DFT (r2SCAN) predicts that Ba3Nb2O18P4 (P-1, #2) has a principal EFG component Vzz at the Nb site of 4.78 ×10²¹ V/m², a η of the EFG at Nb of 0.81, a Nb NQCC (absolute value) of 37.0 MHz and a position of the highest-frequency peak in the niobium NQR spectrum of 5.83 MHz.
DFT (r2SCAN) gives Ca2Rh2Ga3Sn (Cm) a single-crystal elastic constant C44 of 60.6 GPa, a single-crystal elastic constant C55 of 35.9 GPa, a single-crystal elastic constant C66 of 26.1 GPa, a single-crystal elastic constant C15 of 1.6 GPa, a single-crystal elastic constant C25 of 0.8 GPa and a single-crystal elastic constant C35 of -3.4 GPa.